Simulation summary

Calculations on TlMgCl3 in Pnma with r2SCAN yield a theoretical density of 4.29 g cm⁻³, an energy above the lowest-energy combination of other phases of 17 meV atom⁻¹ and a cohesive energy (E$_{coh}$) of 3.32 eV atom⁻¹.
With r2SCAN, we obtain for Ho2RuPt in P21/m a theoretical density of 11.72 g cm⁻³, an energy above the lowest-energy combination of other phases of 104 meV atom⁻¹ and a N(E$_{F}$) of 0.70 per eV per atom.